Calculated properties

* MgCdHg4S6 [Cm], -1.6% axial strain in the [100] direction: HSE06 calculated band gap 1.34 eV
* CsLuCl2Br2 [R3m]: HSE06@PBE calculated band gap 5.46 eV